Simulation summary

With the Bethe-Salpeter equation (on r2SCAN's bands, from HSE06's gap), we obtain for Li3Cu(SO4)2·2H2O [P1] (gap: HSE06) a photon energy of the first bright exciton (counted from HSE06's gap) of 3.77 eV.
With the Bethe-Salpeter equation (on r2SCAN's bands, from HSE06's gap), we obtain for alpha-PbO2-type germanium dioxide (gap: HSE06) a photon energy of the first bright exciton (counted from HSE06's gap) of 3.70 eV.
With the Bethe-Salpeter equation (on r2SCAN's bands, from HSE06's gap), we obtain for Li2Mg22N7F25 [P4/mmm] (gap: HSE06) a photon energy of the first bright exciton (counted from HSE06's gap) of 4.23 eV.
Calculations on Ba₆Ga₁₀Al₂O₂₃(O₂) [C2, No. 5] (gap: HSE06) with the Bethe-Salpeter equation (on r2SCAN's bands, from HSE06's gap) yield a photon energy of the first bright exciton (counted from HSE06's gap) of 4.59 eV.